Calculated properties

According to r2SCAN, Hf2MoCN2 [P-3m1] has a density of states within about 0.2 eV of the Fermi level of 0.367 states/eV per atom.
At the MS2 level, CuIn2 [P-3m1, #164] shows a density of states within about 0.2 eV of the Fermi level of 0.341 states/eV per atom and a mean Fermi velocity of 11.29 10⁵ m/s.
According to r2SCAN, PtNi3Si4 [Pm, #6] (uniaxial strain ∥ [001]: +1.2%) has a density of states within about 0.2 eV of the Fermi level of 0.288 states/eV per atom, an energy relative to the unstrained cell of 0.964 meV/atom and a uniaxial stress, positive in tension of 1.956 GPa.
According to r2SCAN+rVV10, ordered Zr0.25Ti0.75Si [Pm, #6] has a density of states within about 0.2 eV of the Fermi level of 0.279 states/eV per atom.
At the r2SCAN level, LaB2C2 [P4/mbm, #127] shows a density of states within about 0.2 eV of the Fermi level of 0.183 states/eV per atom.
At the r2SCAN level, BNbC2 [R3m, #160] shows a density of states within about 0.2 eV of the Fermi level of 0.075 states/eV per atom.
At the PBEsol level, Al2O2Se [I4/mmm] shows a density of states within about 0.2 eV of the Fermi level of 0.138 states/eV per atom.
According to GFN1-xTB (tight binding), Si2CGe [R3m, #160] (uniaxial strain ∥ [0001]: +0.5%) has a density of states within about 0.2 eV of the Fermi level of 0.126 states/eV per atom, an energy relative to the unstrained cell of 0.332 meV/atom and a uniaxial stress, positive in tension of 1.116 GPa.